{"compound": "MoF6(g) + 3 CH3OH(g) → Mo(s) + 3 HCHO(g) + 6 HF(g)", "method": "optB88-vdW//rev-vdW-DF2", "remark": "this method missed its lab check, putting depositions too far uphill", "reaction energy without zero-point or thermal corrections [eV]": 5.21, "ΔrG at 200 °C, pi = 1 bar for every gas [eV]": 1.44, "ΔrG at 300 °C, pi = 1 bar for every gas [eV]": 0.75, "ΔrG at 400 °C, pi = 1 bar for every gas [eV]": 0.05}